Computed values

| Compound | Symmetry | Case | Method | Calculated band gap [eV] |
|---|---|---|---|---|
| CoNi4(110) surface | I4/m, tetragonal | slab thickness = 3.9 Å | r²SCAN+rVV10 | 0.00 |